We ran SCAN on cubic molybdenum antimonide (Mo₃Sb) in Pm3̄n (+1% equibiaxial strain in (001)) and found that its average DOS within approximately ±0.2 eV of the Fermi level is 0.662 states/eV per atom.

We ran vdW-DF2 on CaMg2Ru in Cmcm and found that its average DOS within approximately ±0.2 eV of the Fermi level is 0.539 states/eV per atom.